Calculated properties

r²SCAN+SOC run on In1 N1 Ti3 in C2/m, Pb replacing In (PbIn), substitution level 1/6 (remark: doubtful: it includes the strain energy of another functional's geometry) finished: substitution energy = 0.35 eV
HSE06 run on F2 H1 Li1 in R-3m finished: formation energy = -2.42 eV per atom [measured: formation enthalpy -938.05 kJ/mol]
r²SCAN run on Fe3 Ni7 Pt2 in P4/mmm, neutral antisite Pt on the Ni sublattice (PtNi) (next to 4 Fe, 4 Ni and 4 Pt), 48-atom simulation cell finished: density of states within about 0.4 eV of the Fermi level = 0.615 states/eV per atom, spin polarisation near the Fermi level = -58.57 %, net spin moment of the cell = 62.99 μB, largest spin moment on one atom = 3.357 μB
LDA run on RuCoGa2 in Fm-3m, (110) surface, 10.3 Å film finished: work function = 5.10 eV